Simulation summary

Formula & System & Theory & Remark & Segregation energy from a substitutional site in bulk Si (negative if bound) [eV] \\
\hline
Cu substituting for Si at the Σ5 (310)[001] symmetric tilt grain boundary in diamond-cubic Si & substituting for Si 3.6 Å from the boundary plane, charge 0, one solute atom per 0.94 nm² & r2SCAN & not checked against measurements & -0.20 \\